DFT results

Compound & Space group & System & Functional & Remark & Result \\
\hline
GaP & - & O at the P position adjacent to a missing Ga atom, charge -1, spin 1/2, about C1 symmetry, nucleus: Ga with 4 P at 2.34 to 2.38 Å, 2.34 Å from the atom with the most spin & DD-PBE0 on HSE06 geometries & - & N↑ − N↓ in the atom's Voronoi cell 0.006 electrons \\
HfZrO4 & Pc & F on O's site next to Y on Zr's site, polar orthorhombic phase, Hf and Zr in alternate (001) planes, charge -1, spin 1/2, on the O site with 1 Hf and 2 Zr at a mean 2.11 Å, about C1 symmetry, nucleus: Zr with 7 O at 2.07 to 2.22 Å, 3.33 Å from the atom with the most spin & r2SCAN on HSE06 geometries & this charge is never the stable one & N↑ − N↓ in the atom's Voronoi cell 0.107 electrons \\
cubic Y$_2$O$_3$ & - & F at the O position adjacent to a missing O atom, charge 0, spin 1/2, about C1 symmetry, nucleus: Y with 6 O at 2.26 to 2.34 Å, 3.75 Å from the atom with the most spin & HSE06 & - & N↑ − N↓ in the atom's Voronoi cell 0.080 electrons; s contribution to the site's PAW-sphere spin magnetisation 0.003 electrons; p contribution to the site's PAW-sphere spin magnetisation 0.008 electrons; d contribution to the site's PAW-sphere spin magnetisation 0.044 electrons; f-projected spin magnetization within the atom's PAW sphere 0.002 electrons \\
tetragonal rutile SnO$_2$ & - & F at the O position adjacent to N at the O position, charge +1, spin 1/2, about C2v symmetry, nucleus: Sn with 4 O at 2.01 to 2.05 Å, 1 N at 2.09 Å and 1 F at 2.24 Å, 2.09 Å from the atom with the most spin, mean of 2 alike & r2SCAN on HSE06 geometries & - & N↑ − N↓ in the atom's Voronoi cell -0.008 electrons \\